DFT results

Formula; Space group; Functional; Magnetic moment [Bohr magnetons per atom]
CsKCo2Cl8; P-1; r²SCAN+U+rVV10; 0.00